First-principles data

In2AlP3 in Cm, (010) surface, 18.3 Å film by HSE06 → electron affinity 3.98 eV
Sc3BiS6 in P21/m, (010) surface, 7.5 Å film by r2SCAN → electron affinity 4.12 eV